First-principles data

At the HSE06 level, low-density amorphous InGaZnO4 (5.24 g/cm³) with one O atom replaced by Cl (in place of an O atom that was bonded to two Zn (2.02, 2.04 Å) and two In (2.22, 2.23 Å)) (remark: a learned potential made the glass; not checked against measurements; one site in one model) shows a (+/-) transition level below the conduction band of -0.61 eV.